First-principles data

Ga5 Lu3 Ni1 in P-62m, -0.5% axial strain in the [0001] direction / PBEsol / calculated VBM–CBM gap 0.00 eV